First-principles data

At the DFT (PBEsol) level, AgCo4 [I4/m] (+3% isotropic strain within the (001) plane) shows a lattice constant a of 5.843 Å, a lattice constant c of 3.460 Å, a density of 9.660 g/cm³, a mean distance to the nearest neighbour of 2.465 Å, a shortest distance from Ag to its first shell of neighbours of 2.571 Å and a longest distance from Ag to its first shell of neighbours of 2.627 Å.
According to rVV10, Sr2Pt4AgSb3 [P-4m2] (remark: doubtful) has a density of states within about 0.2 eV of the Fermi level of 0.396 states/eV per atom.
According to HSE06 hybrid DFT, Nb6V7 [R-3m] has a density of states within about 0.4 eV of the Fermi level of 0.739 states/eV per atom.
According to r2SCAN meta-GGA, EuHg [Pm-3m] (started as Pnma) has a net magnetic moment of 3.54 μB/atom.
According to DFT (PBEsol), In6Se3S2 [R-3m] has a formation energy of -0.41 eV/atom.
According to r2SCAN meta-GGA, PdZrF6 [R-3] (at 6 GPa) has a density of states within about 0.2 eV of the Fermi level of 1.100 states/eV per atom.
At the DFT (PBEsol) level, La2Mo4O15 [P2_1/c] (+1% isotropic strain within the (001) plane) shows an energy relative to the unstrained cell of 0.775 meV/atom and a mean in-plane stress, positive in tension of 0.855 GPa.
According to DFT-LDA, MgSnO3 [P4mm] (remark: doubtful) has a hole mass (harmonic mean over directions) of 1.253 m_e.